First-principles data

With r2SCAN+rVV10, we obtain for the band of the skeletal bend at Ti bonded to three N and three Ru (one mode per cell) at the reacting site after the step Ti(NMe2)4 → Ti(NMe2)3* + NMe2* on bare Ru(0001) (1.0 nm² cell) (remark: not checked against measurements; the product may have lower forms) an infrared intensity (per cell, field normal to the surface) of 0.7 km/mol.
Calculations on the band of the Si-O stretch of OH bonded to Hf and Si (mixed with the torsion of OH bonded to Si; 2 modes per cell) at the reacting site before the step Hf-O-H* + AlMe3 → Hf-O-AlMe2* + CH4 (earlier: HfCl4 binds at O-H and loses Cl as HCl, then H2O replaces the grafted group's Cl with OH, releasing HCl (three times)) on α-cristobalite SiO2(101) slab bearing 4.9 single silanols (≡Si-OH) per square nanometer of surface (1.6 nm² cell) with DFT-PBEsol (remark: not checked against measurements; rough, from few k-points) yield an infrared intensity (per cell, summed over both in-plane directions) of 330 km/mol.
With rev-vdW-DF2, we obtain for the band of the bend of NH bonded to two B and Si (the higher in wavenumber of 2 such; one mode per cell) at the reacting site after the step N-H* + B2H6 → N-B2H5* + H2 on β-Si3N4(0001) functionalized with NH2 at 6.0/nm² and NH at 6.0/nm² (1.5 nm² cell) (remark: not checked against measurements; the product may have lower forms) an infrared intensity (per cell, field normal to the surface) of 34 km/mol.
Calculations on the band of the symmetric Cu-O stretch of O bonded to three Cu (mixed with the antisymmetric Ru-O stretch of O bonded to three Cu and Ru; one mode per cell) at the reacting site after the step RuO4 → RuO3* + O* on Cu(111) (clean) (0.9 nm² cell) with r2SCAN+rVV10 (remark: not checked against measurements; the product may have lower forms) yield an infrared intensity (per cell, field normal to the surface) of 2.3 km/mol.
With r2SCAN+rVV10, we obtain for the band of the Si-Cl stretch of Cl bonded to Si (one mode per cell) at the reacting site after the step SiHCl3(g) → SiHCl2* + Cl* (at the two atoms of one dimer (bare Si and bare Si)) on otherwise Cl-terminated Si(001)-2×1 (2.4 nm² cell) (remark: not checked against measurements; the product may have lower forms) an infrared intensity (per cell, field normal to the surface) of 0.8 km/mol.
Calculations on the band of the symmetric Mo-C stretch of CH3 bonded to three Mo (one mode per cell) at the reacting site after the step NMe2* → NMe* + CH3* (earlier: NMe2 is adsorbed alone) on Mo(110) (clean) (1.1 nm² cell) with rev-vdW-DF2 (remark: not checked against measurements; the product may have lower forms) yield an infrared intensity (per cell, field normal to the surface) of 0.1 km/mol.
With rev-vdW-DF2, we obtain for the band of the bend of OH bonded to Ga (the higher in wavenumber of 2 such; one mode per cell) at the reacting site before the step O-H* + Si(OEt)4 → O-Si(OEt)3* + EtOH on amorphous InGaZnO4 surface carrying 6.9 × 10¹⁴ OH/cm² (1.2 nm² cell) (remark: not checked against measurements; one small patch, and a learned potential made the glass) an infrared intensity (per cell, field normal to the surface) of 14 km/mol.
Calculations on the band of the scissor of CH2 bonded to C and Zn (one mode per cell) at the reacting site after the step O-SiMe3* + ZnEt2 → O-ZnEt* + SiMe3Et (earlier: SiMe3(NMe2) binds at O-H and loses NMe2 as HNMe2) on hydroxylated α-Al2O3(0001) with a bridging OH density of 15.3 nm⁻² (1.4 nm² cell) with rev-vdW-DF2 (remark: not checked against measurements; the product may have lower forms) yield an infrared intensity (per cell, field normal to the surface) of 2.1 km/mol.